Simulation summary

[DFT-r2SCAN] non-crystalline InGaZnO4 formed by cooling at 270 kelvin per picosecond, O atom (bonded to 3 In and 1 Zn; 3.43 Å from the defect) at an O vacancy (charge +2; the missing O was bonded to 1 In and 3 Zn; nearest metals Zn at 1.9 Å, Zn at 2.1 Å, In at 2.6 Å, Zn at 2.9 Å and Ga at 3.3 Å) (remark: not checked against measurements; a learned potential made the glass; includes a lasting rearrangement of the glass; without the cell's charged background, about 0.2 eV higher per unit of positive charge; with the core hole its sign may differ): initial-state ΔBE(O 1s) vs. the O mean in the defect-free film = 0.24 eV, change in the atom's initial-state O 1s binding energy on introducing the defect = 0.17 eV
[DFT-r2SCAN] amorphous mixed oxide of indium, gallium and zinc in the atomic proportions 2:3:1, O atom (bonded to 3 In and 1 Zn; 3.11 Å from the defect) at interstitial H (charge +1; as a hydroxyl; nearest metals Ga at 2.6 Å, In at 2.6 Å, Ga at 2.7 Å, In at 2.8 Å and In at 3.0 Å) (remark: not checked against measurements; a learned potential made the glass; without the cell's charged background, about 0.2 eV higher per unit of positive charge; with the core hole its sign may differ): initial-state ΔBE(O 1s) vs. the O mean in the defect-free film = -0.17 eV, change in the atom's initial-state O 1s binding energy on introducing the defect = 0.14 eV
[DFT-r2SCAN] amorphous In-Zn oxide (In:Zn = 1:2), O atom (bonded to 1 In and 3 Zn; 3.02 Å from the defect) at an O vacancy (charge +2; the missing O was bonded to 1 In and 3 Zn; nearest metals Zn at 2.0 Å, Zn at 2.2 Å, In at 2.4 Å, Zn at 2.7 Å and Zn at 3.3 Å) (remark: not checked against measurements; a learned potential made the glass; includes a lasting rearrangement of the glass; without the cell's charged background, about 0.2 eV higher per unit of positive charge; with the core hole its sign may differ): initial-state ΔBE(O 1s) vs. the O mean in the defect-free film = 0.16 eV, change in the atom's initial-state O 1s binding energy on introducing the defect = 0.17 eV
[DFT-r2SCAN] a-In-Ga-O (cation ratio In:Ga = 3:1), O atom (bonded to 2 In and 1 Ga; to 3 In and 1 Ga without the defect; 2.74 Å from the defect) at an O vacancy holding two H (charge +2; as one H on metal and a hydroxyl; the missing O was bonded to 2 In and 2 Ga; nearest metals Ga at 2.0 Å, In at 2.2 Å, Ga at 2.2 Å, In at 2.7 Å and Ga at 3.4 Å) (remark: not checked against measurements; a learned potential made the glass; without the cell's charged background, about 0.2 eV higher per unit of positive charge; with the core hole its sign may differ): initial-state ΔBE(O 1s) vs. the O mean in the defect-free film = -0.15 eV, change in the atom's initial-state O 1s binding energy on introducing the defect = 0.18 eV
[DFT-r2SCAN] a-In-Ga-O (cation ratio In:Ga = 2:1), O atom (neighbours In at 2.12 Å (which has 5 O), In at 2.20 Å (6 O), In at 2.31 Å (6 O), In at 2.33 Å (5 O)), quenched, defect-free, sample ID 1 (remark: not checked against measurements; a learned potential made the glass): initial-state ΔBE(O 1s) vs. the O mean in the defect-free film = 0.12 eV
[DFT-r2SCAN] amorphous mixed oxide of indium, gallium and zinc in the atomic proportions 1:2:1, O atom (bonded to 4 In; 3.19 Å from the defect) at an O vacancy holding one H (charge +1; as H on metal; the missing O was bonded to 1 In, 2 Ga and 1 Zn; nearest metals Ga at 1.8 Å, In at 2.0 Å, Ga at 2.5 Å, Zn at 2.6 Å and Ga at 3.7 Å) (remark: not checked against measurements; a learned potential made the glass; without the cell's charged background, about 0.2 eV higher per unit of positive charge; with the core hole its sign may differ): initial-state ΔBE(O 1s) vs. the O mean in the defect-free film = 0.14 eV, change in the atom's initial-state O 1s binding energy on introducing the defect = 0.16 eV
[DFT-r2SCAN] amorphous mixed oxide of indium, gallium and zinc in the atomic proportions 5:1:6, O atom (bonded to 2 In and 2 Zn; 2.80 Å from the defect) at an O vacancy (charge +2; the missing O was bonded to 2 In and 2 Zn; nearest metals Zn at 2.3 Å, In at 2.4 Å, Zn at 2.5 Å, In at 2.6 Å and Zn at 3.0 Å) (remark: not checked against measurements; a learned potential made the glass; without the cell's charged background, about 0.2 eV higher per unit of positive charge; with the core hole its sign may differ): initial-state ΔBE(O 1s) vs. the O mean in the defect-free film = 0.31 eV, change in the atom's initial-state O 1s binding energy on introducing the defect = 0.48 eV
[DFT-r2SCAN] amorphous mixed oxide of indium, gallium and zinc in the atomic proportions 1:1:2, O atom (bonded to 1 In, 1 Ga and 2 Zn; 3.51 Å from the defect) at interstitial H (charge -1; as a hydroxyl; nearest metals Zn at 2.4 Å, Zn at 2.5 Å, Zn at 2.6 Å, In at 2.8 Å and Zn at 3.1 Å) (remark: not checked against measurements; a learned potential made the glass; it may ionize in a larger cell; metals trap two of the electrons, and in HSE06 such forms are almost never as stable as charge +1; without the cell's charged background, about 0.2 eV higher per unit of positive charge; with the core hole its sign may differ): initial-state ΔBE(O 1s) vs. the O mean in the defect-free film = 0.52 eV, change in the atom's initial-state O 1s binding energy on introducing the defect = -0.10 eV
[DFT-r2SCAN] a-In-Zn-O (cation ratio In:Zn = 5:1), O atom (bonded to 4 In; 3.81 Å from the defect) at interstitial H (charge -1; as a hydroxyl; nearest metals In at 2.7 Å, In at 2.8 Å, In at 2.8 Å, In at 2.8 Å and In at 2.9 Å) (remark: not checked against measurements; a learned potential made the glass; metals trap two of the electrons, and in HSE06 such forms are almost never as stable as charge +1; includes a lasting rearrangement of the glass; without the cell's charged background, about 0.2 eV higher per unit of positive charge; with the core hole its sign may differ): initial-state ΔBE(O 1s) vs. the O mean in the defect-free film = -0.10 eV, change in the atom's initial-state O 1s binding energy on introducing the defect = -0.15 eV
[DFT-r2SCAN] a-In-Zn-O (cation ratio In:Zn = 1:1), O atom (bonded to 3 In and 1 Zn; 2.51 Å from the defect) at interstitial H (charge -1; as a hydroxyl; nearest metals In at 2.6 Å, In at 2.6 Å, Zn at 2.7 Å, In at 2.7 Å and In at 2.9 Å) (remark: not checked against measurements; a learned potential made the glass; it may ionize in a larger cell; metals trap two of the electrons, and in HSE06 such forms are almost never as stable as charge +1; without the cell's charged background, about 0.2 eV higher per unit of positive charge; with the core hole its sign may differ): initial-state ΔBE(O 1s) vs. the O mean in the defect-free film = -0.17 eV, change in the atom's initial-state O 1s binding energy on introducing the defect = -0.10 eV
[DFT-r2SCAN] amorphous In2O3, O atom (bonded to 4 In; 2.56 Å from the defect) at an O vacancy (charge +2; the missing O was bonded to 4 In; nearest metals In at 2.3 Å, In at 2.5 Å, In at 2.5 Å, In at 2.6 Å and In at 3.1 Å) (remark: not checked against measurements; a learned potential made the glass; without the cell's charged background, about 0.2 eV higher per unit of positive charge; with the core hole its sign may differ): initial-state ΔBE(O 1s) vs. the O mean in the defect-free film = 0.42 eV, change in the atom's initial-state O 1s binding energy on introducing the defect = 0.23 eV
[DFT-r2SCAN] amorphous mixed oxide of indium, gallium and zinc in the atomic proportions 2:1:1, O atom (neighbours Zn at 1.86 Å (which has 4 O), In at 2.09 Å (5 O), In at 2.11 Å (6 O); 3.68 Å from the defect) at interstitial H (charge -1; as H on metal; nearest metals In at 1.8 Å, Ga at 2.4 Å, In at 2.6 Å, In at 3.2 Å and Zn at 3.4 Å) (remark: not checked against measurements; a learned potential made the glass; usually not the lowest form at this charge; includes a lasting rearrangement of the glass; without the cell's charged background, about 0.2 eV higher per unit of positive charge; with the core hole its sign may differ): initial-state ΔBE(O 1s) vs. the O mean in the defect-free film = -0.59 eV, change in the atom's initial-state O 1s binding energy on introducing the defect = -0.47 eV
[DFT-r2SCAN] amorphous mixed oxide of indium, gallium and zinc in the atomic proportions 2:2:1, O atom (bonded to 1 In, 1 Ga and 1 Zn; to 2 In, 1 Ga and 1 Zn without the defect; 3.72 Å from the defect) at interstitial H (charge -1; as a hydroxyl; nearest metals Zn at 2.5 Å, Ga at 2.5 Å, In at 2.7 Å, Ga at 2.8 Å and Ga at 2.8 Å) (remark: not checked against measurements; a learned potential made the glass; metals trap two of the electrons, and in HSE06 such forms are almost never as stable as charge +1; without the cell's charged background, about 0.2 eV higher per unit of positive charge; with the core hole its sign may differ): initial-state ΔBE(O 1s) vs. the O mean in the defect-free film = -0.09 eV, change in the atom's initial-state O 1s binding energy on introducing the defect = -0.70 eV
[DFT-r2SCAN] amorphous Ga2O3, O atom (bonded to 3 Ga; 3.67 Å from the defect) at an O vacancy (charge +2; the missing O was bonded to 3 Ga; nearest metals Ga at 1.9 Å, Ga at 2.0 Å, Ga at 2.1 Å, Ga at 2.7 Å and Ga at 2.9 Å) (remark: not checked against measurements; a learned potential made the glass; without the cell's charged background, about 0.2 eV higher per unit of positive charge; with the core hole its sign may differ): initial-state ΔBE(O 1s) vs. the O mean in the defect-free film = 0.08 eV, change in the atom's initial-state O 1s binding energy on introducing the defect = 0.08 eV
[DFT-r2SCAN] amorphous In-Ga-Zn oxide (In:Ga:Zn = 1:3:2), O atom (bonded to 2 Ga and 2 Zn; 3.20 Å from the defect) at an O vacancy (charge +2; the missing O was bonded to 1 In, 1 Ga and 1 Zn; nearest metals Zn at 2.4 Å, In at 2.5 Å, Ga at 2.8 Å, Zn at 3.1 Å and Zn at 3.3 Å) (remark: not checked against measurements; a learned potential made the glass; without the cell's charged background, about 0.2 eV higher per unit of positive charge; with the core hole its sign may differ): initial-state ΔBE(O 1s) vs. the O mean in the defect-free film = 0.34 eV, change in the atom's initial-state O 1s binding energy on introducing the defect = -0.26 eV
[DFT-r2SCAN] amorphous mixed oxide of indium, gallium and zinc in the atomic proportions 4:2:3, O atom (bonded to 4 In; to 3 In without the defect; 3.90 Å from the defect) at an O vacancy holding one H (charge -1; as H on metal; the missing O was bonded to 2 In and 2 Ga; nearest metals In at 1.5 Å, Zn at 1.7 Å, In at 2.3 Å, Ga at 2.8 Å and Ga at 3.7 Å) (remark: not checked against measurements; a learned potential made the glass; metals trap two of the electrons, and in HSE06 such forms are almost never as stable as charge +1; without the cell's charged background, about 0.2 eV higher per unit of positive charge; with the core hole its sign may differ): initial-state ΔBE(O 1s) vs. the O mean in the defect-free film = 0.00 eV, change in the atom's initial-state O 1s binding energy on introducing the defect = 0.08 eV
[DFT-r2SCAN] amorphous In-Ga-Zn oxide (In:Ga:Zn = 3:1:2), O atom (bonded to 3 In and 1 Zn; 2.91 Å from the defect) at an O vacancy (charge +2; the missing O was bonded to 2 In and 1 Zn; nearest metals Zn at 2.0 Å, In at 2.3 Å, In at 2.6 Å, Ga at 3.2 Å and Zn at 3.3 Å) (remark: not checked against measurements; a learned potential made the glass; without the cell's charged background, about 0.2 eV higher per unit of positive charge; with the core hole its sign may differ): initial-state ΔBE(O 1s) vs. the O mean in the defect-free film = 0.44 eV, change in the atom's initial-state O 1s binding energy on introducing the defect = 0.75 eV
[DFT-r2SCAN] amorphous In-Ga-Zn oxide (In:Ga:Zn = 1:3:6), O atom (bonded to 1 In, 1 Ga and 1 Zn; 2.84 Å from the defect) at an O vacancy holding two H (charge +2; as one H on metal and a hydroxyl; the missing O was bonded to 1 Ga and 3 Zn; nearest metals Ga at 1.8 Å, Zn at 2.1 Å, Zn at 2.3 Å, Zn at 2.8 Å and Zn at 3.3 Å) (remark: not checked against measurements; a learned potential made the glass; the structure isn't a minimum in HSE06; without the cell's charged background, about 0.2 eV higher per unit of positive charge; with the core hole its sign may differ): initial-state ΔBE(O 1s) vs. the O mean in the defect-free film = 0.22 eV, change in the atom's initial-state O 1s binding energy on introducing the defect = 0.00 eV